Computed values

At the RPBE//rev-vdW-DF2 level, the reaction Si(CH3)3(N(C(CH3)(NCH(CH3)2))(CH(CH3)2))* → Si(CH3)2(N(C(CH3)(NCH(CH3)2))(CH(CH3)2))* + CH3* on Co(0001) (remark: not checked against measurements) shows a reaction energy with each species adsorbed separately of 0.44 eV.
At the HSE06-D3(BJ)//r2SCAN+rVV10 level, the reaction C2H4(g) → C2H4* (addition to dangling bonds; one C atom bonds to each site) at two top atoms that face each other across a trough (bare Si and bare Si) on Si(110) surface with its remaining dangling bonds terminated by H (1.25 nm² surface cell) (remark: not checked against measurements) shows an E_rxn (product vs. separated reactants) of -3.06 eV.